Relaxed structures from a DFT study of these cases:
- bulk polar (Pca21) Hf0.5Zr0.5O2; ordered alloy, stress-free
- bulk bcc Mo; stress-free
- a shorted capacitor of polar (Pca21) Hf0.5Zr0.5O2 (001) between Mo(110) electrodes; 8 cation planes thick, ordered alloy, bcc Mo strained to fit the film, abrupt single-domain model

They can include metastable forms, forms that only their symmetry keeps from distorting, and reference structures, such as a clean host or a free molecule. Many lattices were held, and may come from another functional. Learned potentials proposed many of the starting structures, and made any amorphous part.

A periodic stack of film and electrode (24 Hf, 55 Mo, 97 O and 24 Zr atoms), relaxed in r2SCAN+rVV10 with its third lattice vector free:
200
Lattice="5.2453 0 0 0.0046 15.1053 0 1.3765 2.7632 31.7851" pbc="T T T"
Hf 5.041 4.977 0.079
O 3.005 0.999 0.304
O 3.339 6.003 0.64
O 3.366 11.048 0.603
O 0.752 11.66 0.737
O 0.793 6.57 0.836
O 1.252 3.857 1.133
O 3.994 8.626 1.125
O 1.358 9.099 1.147
O 3.964 13.645 1.096
O 3.927 3.606 1.231
O 1.388 14.161 1.155
O 4.898 0.875 1.689
Zr 2.934 15.281 2.337
Zr 2.745 10.165 2.438
Zr 2.643 5.07 2.466
Hf 0.125 7.755 2.492
Hf 0.163 12.872 2.458
Hf 5.205 2.66 2.609
O 1.786 1.725 3.069
O 4.453 6.114 3.199
O 1.86 6.773 3.233
O 4.503 11.178 3.199
O 1.892 11.842 3.186
O 3.725 3.848 3.74
O 1.12 4.088 3.708
O 3.805 8.789 3.693
O 1.17 9.152 3.708
O 3.848 13.889 3.685
O 4.132 1.407 3.84
O 1.157 14.192 3.785
Zr 2.53 2.552 4.945
Hf 5.059 5.066 5.001
Zr 2.451 7.76 5.01
Hf 5.049 10.131 4.982
Zr 2.432 12.83 4.997
Hf 5.032 15.104 5.11
O 3.324 6.079 5.745
O 0.689 6.745 5.736
O 3.304 11.099 5.713
O 0.765 1.648 5.775
O 0.703 11.774 5.756
O 3.334 1.022 6.025
O 4.069 3.681 6.243
O 1.422 4.031 6.246
O 4.037 8.745 6.256
O 1.381 9.112 6.263
O 4.009 13.712 6.297
O 1.383 14.123 6.345
Hf 5.407 2.677 7.518
Zr 2.76 5.02 7.506
Hf 5.39 7.728 7.527
Zr 2.768 10.089 7.528
Hf 5.408 12.763 7.57
Zr 2.769 15.101 7.667
O 1.897 6.737 8.241
O 4.562 0.998 8.349
O 1.875 1.691 8.333
O 4.528 6.054 8.273
O 4.529 11.079 8.3
O 1.896 11.754 8.312
O 3.821 3.67 8.794
O 1.177 4.052 8.803
O 3.823 8.715 8.809
O 1.187 9.083 8.811
O 3.855 13.707 8.858
O 1.19 14.09 8.88
Zr 2.426 2.693 10.085
Hf 5.045 5.024 10.053
Zr 2.435 7.69 10.059
Hf 5.07 10.046 10.067
Zr 2.453 12.741 10.126
Hf 5.073 15.106 10.119
O 3.278 0.95 10.766
O 0.672 1.692 10.832
O 3.29 5.998 10.773
O 0.653 6.728 10.782
O 3.356 11.056 10.874
O 0.695 11.701 10.882
O 4.007 3.658 11.349
O 1.357 4.073 11.351
O 4.034 8.7 11.364
O 1.39 9.074 11.366
O 4.028 13.717 11.38
O 1.383 14.098 11.385
Hf 5.404 2.714 12.613
Zr 2.779 5.019 12.62
Hf 5.405 7.697 12.603
Zr 2.781 10.028 12.619
Hf 5.415 12.756 12.628
Zr 2.78 15.151 12.613
O 1.939 6.783 13.247
O 4.602 16.061 13.244
O 1.944 1.771 13.255
O 4.556 6.004 13.29
O 1.917 11.749 13.325
O 4.446 11.179 13.652
O 3.851 3.633 13.896
O 1.204 4.092 13.905
O 3.865 8.703 13.914
O 1.215 9.1 13.936
O 3.896 13.758 13.878
O 1.253 14.093 13.889
Zr 2.399 7.616 15.15
Zr 2.567 12.743 15.079
Hf 5.053 15.133 15.099
Zr 2.379 2.714 15.161
Hf 5.002 5.005 15.156
Hf 5.079 9.961 15.203
O 3.222 16.023 15.616
O 5.848 1.739 15.689
O 3.182 5.879 15.687
O 5.825 6.753 15.771
O 1.102 11.503 15.881
O 1.371 14.002 16.307
O 3.9 8.666 16.424
O 3.908 3.589 16.469
O 1.201 4.104 16.481
O 3.882 11.281 16.497
O 4.014 13.797 16.48
O 1.326 8.989 16.578
Hf 5.456 12.618 17.391
Zr 2.694 15.194 17.574
Hf 5.343 2.66 17.65
Zr 2.737 4.837 17.741
Hf 5.297 7.698 17.702
Zr 2.763 9.965 17.725
O 2.001 1.967 17.943
O 4.586 15.943 18.019
O 4.075 6.223 18.144
O 1.435 6.36 18.51
O 1.632 11.489 18.514
O 1.155 14.061 18.745
Mo 2.01 2.31 20.067
Mo 5.918 10.329 20.134
Mo 4.705 15.946 20.105
Mo 4.322 3.589 20.245
Mo 1.401 4.954 20.223
Mo 3.987 6.338 20.248
Mo 1.283 7.716 20.22
Mo 3.66 9.043 20.235
Mo 3.018 11.824 20.228
Mo 5.249 13.171 20.354
Mo 2.415 14.563 20.364
Mo 5.819 2.876 22.322
Mo 3.42 16.641 22.336
Mo 2.947 4.28 22.359
Mo 5.367 5.662 22.365
Mo 2.505 7.024 22.384
Mo 4.915 8.384 22.395
Mo 2.035 9.776 22.368
Mo 4.436 11.103 22.381
Mo 1.542 12.455 22.376
Mo 3.921 13.865 22.391
Mo 1.031 15.275 22.354
Mo 2.011 2.215 24.498
Mo 4.391 3.586 24.523
Mo 1.533 4.937 24.537
Mo 2.47 14.551 24.541
Mo 4.859 15.946 24.521
Mo 3.937 6.324 24.559
Mo 1.091 7.714 24.562
Mo 3.456 9.071 24.591
Mo 5.834 10.432 24.577
Mo 2.977 11.794 24.575
Mo 5.358 13.166 24.564
Mo 5.812 2.914 26.715
Mo 2.972 4.265 26.71
Mo 5.367 5.625 26.736
Mo 2.453 6.972 26.736
Mo 3.894 13.846 26.71
Mo 6.327 15.244 26.692
Mo 3.456 16.6 26.673
Mo 4.84 8.387 26.765
Mo 2.013 9.789 26.826
Mo 4.38 11.128 26.805
Mo 1.508 12.495 26.799
Mo 4.836 15.81 28.743
Mo 2.112 17.335 28.716
Mo 3.973 6.211 28.819
Mo 3.504 8.994 28.833
Mo 5.305 13.277 28.837
Mo 4.483 3.476 28.878
Mo 6.325 7.73 28.89
Mo 2.953 11.985 28.985
Mo 2.394 14.581 28.959
Mo 1.614 4.696 29.078
Mo 5.801 10.311 29.066
O 2.694 7.57 30.275
O 4.759 11.893 30.339
O 5.302 6.641 30.423
O 4.753 17.015 30.424
O 2.131 16.268 30.481
O 2.001 11.099 30.596
O 1.923 4.623 31.11
Zr 3.817 5.522 31.57
Hf 6.352 17.851 31.635
Zr 3.779 10.444 31.733
Hf 6.429 12.8 31.736
Zr 3.764 15.535 31.732
